Compound	Symmetry	Functional	Bulk modulus [GPa]
LiCu2Se2	P-4m2	r2SCAN meta-GGA	42
nickel indium hydride Ni3InH	Pm-3m	r2SCAN meta-GGA	183